| crystal | symmetry | theory | result |
|---|---|---|---|
| SnCdAg₂Te₃S | No. 8 | r2SCAN+rVV10 | G 12.9 GPa; E-modulus 35.4 GPa; Poisson's ratio (μ) 0.37; mass density 5.83 g/cm3; inverse volume compressibility 46.0 GPa; universal elastic anisotropy (AU) 1.1 |
| IrCu₂Ba₂O₆ | No. 166 | r²SCAN | E_form -1.60 eV per atom |
| C₁₂H₁₈N₂O₂ | No. 15 | r2SCAN+rVV10 | number of 2p electrons per carbon atom in filled states 2.8; carbon 2p band centre (filled states only, valence band top at zero) -5.65 eV; number of 1s electrons per hydrogen atom in filled states 0.6; hydrogen 1s band centre (filled states only, valence band top at zero) -6.00 eV; number of 2p electrons per oxygen atom in filled states 4.7; oxygen 2p band centre (filled states only, valence band top at zero) -4.98 eV |
| Al₉TiSc₂ | No. 123 | r²SCAN | interband contribution to ε2 at 0.5 eV 44; interband contribution to ε2 at 0.75 eV 29; interband contribution to ε2 at 1 eV 21; interband contribution to ε2 at 1.25 eV 19; interband contribution to ε2 at 1.5 eV 19; interband contribution to ε2 at 2 eV 29 |
| AlScSi | No. 189 | r²SCAN | electric field gradient (EFG) Vzz at scandium nuclei 0.19 ×10²¹ V/m²; quadrupole asymmetry parameter for scandium 0.87; magnitude of the Sc quadrupole coupling constant 1.02 MHz; highest Sc NQR frequency 0.201 MHz; electric field gradient (EFG) Vzz at aluminum nuclei -0.51 ×10²¹ V/m²; quadrupole asymmetry parameter for aluminum 0.10 |
| HgCdIn2I4 | C2/m | r2SCAN+rVV10 | number of 5p electrons per indium atom in filled states 1.2; number of 5p electrons per iodine atom in filled states 5.4; iodine 5p band centre (filled states only, valence band top at zero) -2.79 eV |
| ZrHf₂Sc₃N₆ | No. 12 | r²SCAN | number of 3d electrons per scandium atom in filled states 1.5; occupied Sc 3d band centre relative to EF -4.09 eV; number of 5d electrons per hafnium atom in filled states 2.2; occupied Hf 5d band centre relative to EF -4.82 eV; number of 4d electrons per zirconium atom in filled states 2.4; occupied Zr 4d band centre relative to EF -4.44 eV |
| Sr2CaLaS4 | P2/m | r2SCAN+rVV10 | worst-axis resistivity scaling figure of merit ρ0 × λ 35.4 ×10⁻¹⁶ Ω m² |
| FeVSi | No. 38 | r²SCAN | mean net atomic charge of V from Bader analysis 1.03 e; mean net atomic charge of Fe from Bader analysis -0.24 e; mean net atomic charge of Si from Bader analysis -0.79 e |
| Cu₃Sr₂Ge₅ | No. 72 | r²SCAN | E_form -0.36 eV per atom |
| K₂AtF | No. 129 | r2SCAN + spin-orbit coupling | VB spin splitting 0.00 meV; α (VB spin splitting) 0.00 eV Å; energy separation of the spin-split conduction bands 0.00 meV; spin-splitting parameter α of the conduction band 0.00 eV Å |
| Mg4CuAg2 | R-3m | r²SCAN | closest Mg–Ag contact distance 2.72 Å; closest Mg–Cu contact distance 2.78 Å |
| Na₂TeBr₆ | No. 148 | r2SCAN+rVV10 shifted to the HSE06 gap | refractive index at 589 nm (E ⊥ c) 2.41; refractive index for 589 nm light polarised parallel to the c-axis 2.42 |
| La2HfN2Te2 | I4/mmm | r²SCAN | effective hole mass parallel to the ab plane 0.48 m₀; hole effective mass along c 0.54 m₀ |
| matlockite-type BaIF | P4/nmm | r2SCAN+rVV10 | electric field gradient (EFG) Vzz at barium nuclei 6.81 ×10²¹ V/m²; quadrupole asymmetry parameter for barium 0.00; magnitude of the Ba quadrupole coupling constant 38.9 MHz; highest Ba NQR frequency 19.4 MHz; electric field gradient (EFG) Vzz at iodine nuclei -0.60 ×10²¹ V/m²; quadrupole asymmetry parameter for iodine 0.00 |
| C₄H₂₁NO₆ | No. 11 | r2SCAN+rVV10 | bulk modulus K 16 GPa |